Simulation summary

According to PET-OMat-S (machine-learned potential), ZnSnPbCl₆ [P312, No. 149] has a lowest q = 0 optical phonon frequency ν_opt (minus sign if imaginary) of -56.08 cm-1.
At the PET-MAD-S 1.6 (machine-learned potential) level, Li₂CdGe [Fm3̄m, No. 225] shows a lowest q = 0 optical phonon frequency ν_opt (minus sign if imaginary) of 84.69 cm-1.
At the PBE+D3(BJ) level, CdI2-type magnesium dibromide shows a lowest q = 0 optical phonon frequency ν_opt (minus sign if imaginary) of 93.34 cm-1 and an ε∞ (isotropic average) of 3.433.
At the SevenNet-l3i5 (machine-learned potential) level, PbCd4Se5 [C2/m] shows a lowest q = 0 optical phonon frequency ν_opt (minus sign if imaginary) of 35.77 cm-1.
At the DFT-PBE level, zinc-blende AlAs [F-43m] (-3% biaxial strain in the (001) plane, other dimensions held) shows a lowest q = 0 optical phonon frequency ν_opt (minus sign if imaginary) of 369.7 cm-1.
According to PET-OMat-S (machine-learned potential), Al₂NP [P3m1, No. 156] (+4.5% [0001]/[11̄00] shear strain) has a lowest q = 0 optical phonon frequency ν_opt (minus sign if imaginary) of 152.0 cm-1.
According to DFT-PBEsol, AlB2-type TiB2 [P6/mmm] has a lowest q = 0 optical phonon frequency ν_opt (minus sign if imaginary) of 525.5 cm-1.
According to revPBE+D3(BJ), zinc blende indium monoarsenide ((001) in-plane biaxial strain of -2%) (remark: doubtful: the smearing may have much effect on the result) has a lowest q = 0 optical phonon frequency ν_opt (minus sign if imaginary) of 220.6 cm-1.